Simulation summary

| formula | space group | system | functional | remark | result |
|---|---|---|---|---|---|
| hafnium | P6$_3$/mmc | 1/3[1$\bar{1}$00](0001) slip, stretched by 3% perpendicular to the plane, with the work term for that constant stress included | LDA on r2SCAN geometries | not checked against measurements | unstable stacking fault energy (relaxed only along the normal) 378 mJ/m²; fault energy after the whole slip (relaxed only along the normal) 303 mJ/m² |
| SiC | P63mc | slip by 1/3[1-100] on (0001), 6H polytype, in the glide set, under 3% compressive strain along the plane's normal, counting the work against that constant stress | PBEsol on r2SCAN geometries | not checked against measurements | unstable stacking fault energy (relaxed only along the normal) 3216 mJ/m²; fault energy after the whole slip (relaxed only along the normal) 3.4 mJ/m² |
| AlAs | F-43m | slip by 1/6[11-2] on (111), in the glide set, under 2% tensile biaxial strain in the plane | r²SCAN | not checked against measurements | unstable stacking fault energy (relaxed only along the normal) 1233 mJ/m²; fraction of the slip at the energy's maximum (relaxed only along the normal) 0.5; greatest restoring stress (relaxed only along the normal) 16.97 GPa; fault energy after the whole slip (relaxed only along the normal) 36.9 mJ/m² |
| zinc oxide | P6$_3$mc | 1/3[$\bar{1}$2$\bar{1}$0](10$\bar{1}$0) slip, narrowly spaced planes, interplanar spacing 0.93 Å | r²SCAN | not checked against measurements | unstable stacking fault energy (relaxed only along the normal) 1655 mJ/m²; fraction of the slip at the energy's maximum (relaxed only along the normal) 0.5; greatest restoring stress (relaxed only along the normal) 25.41 GPa |
| titanium disilicide | Fddd | 1/2[01$\bar{1}$](011) slip, spacing of the two atomic layers either side of the cut: 2.08 Å, lattice constants in the order b < a < c | LDA on r2SCAN geometries | not checked against measurements | unstable stacking fault energy (relaxed only along the normal) 2250 mJ/m² |
| zirconium nitride | Fm$\bar{3}$m | 1/2[1$\bar{1}$0](110) slip | PBEsol on r2SCAN geometries | not checked against measurements | unstable stacking fault energy (relaxed only along the normal) 1522 mJ/m² |
| rhodium aluminide | Pm$\bar{3}$m | slip on (110) with slip vector [001], stretched by 3% perpendicular to the plane, with the work term for that constant stress included | r²SCAN | not checked against measurements | unstable stacking fault energy (relaxed only along the normal) 1244 mJ/m²; fraction of the slip at the energy's maximum (relaxed only along the normal) 0.5; greatest restoring stress (relaxed only along the normal) 13.36 GPa |
| indium phosphide | F$\bar{4}$3m | 1/2[1$\bar{1}$0](111) slip, shuffle-set slip, ε$_{zz}$ = −3% (z along the slip-plane normal), with the work term for the corresponding constant stress | LDA on r2SCAN geometries | not checked against measurements | unstable stacking fault energy (relaxed only along the normal) 909 mJ/m² |
| vanadium disilicide | P6$_2$22 | 1/3[11$\bar{2}$0](0001) slip, d = 2.11 Å between the atomic planes on either side of the cut | PBEsol on r2SCAN geometries | not checked against measurements | unstable stacking fault energy (relaxed only along the normal) 2197 mJ/m² |
| AlN | P63mc | slip by 1/3[-1-123] on (11-22), between atomic planes 1.01 Å apart | HSE06 on r2SCAN geometries | not checked against measurements | unstable stacking fault energy (also relaxed sideways) 3808 mJ/m² |
| gallium oxide | R$\bar{3}$c | 1/3[2$\bar{1}$$\bar{1}$0](01$\bar{1}$2) slip, d = 1.43 Å between the atomic planes on either side of the cut | PBEsol on r2SCAN geometries | not checked against measurements; a relaxation didn't converge; the crystal came apart on this path, so it's no barrier to slip | unstable stacking fault energy (relaxed only along the normal) 3393 mJ/m² |
| CdSe | P63mc | slip by 1/3[2-1-10] on (0001), in the shuffle set | PBEsol on r2SCAN geometries | not checked against measurements | unstable stacking fault energy (also relaxed sideways) 398 mJ/m² |
| GaSb | F-43m | slip by 1/2[1-10] on (111), in the shuffle set, with 2×10²⁰ free holes per cm³ | LDA on r2SCAN geometries | not checked against measurements | unstable stacking fault energy (relaxed only along the normal) 924 mJ/m² |
| SnAu | P6$_3$/mmc | 1/3[2$\bar{1}$$\bar{1}$0](01$\bar{1}$1) slip, d = 1.30 Å between the atomic planes on either side of the cut | PBEsol on r2SCAN geometries | not checked against measurements | unstable stacking fault energy (also relaxed sideways) 367 mJ/m² |
| beryllium oxide | P6$_3$mc | 1/3[$\bar{1}$2$\bar{1}$0](10$\bar{1}$0) slip, narrowly spaced planes, interplanar spacing 0.78 Å | HSE06 on r2SCAN geometries | not checked against measurements | unstable stacking fault energy (relaxed only along the normal) 2913 mJ/m² |
| Zr | P63/mmc | slip by 1/3[-12-10] on (10-11) | r²SCAN | not checked against measurements | unstable stacking fault energy (relaxed only along the normal) 693 mJ/m²; fraction of the slip at the energy's maximum (relaxed only along the normal) 0.5; greatest restoring stress (relaxed only along the normal) 7.55 GPa |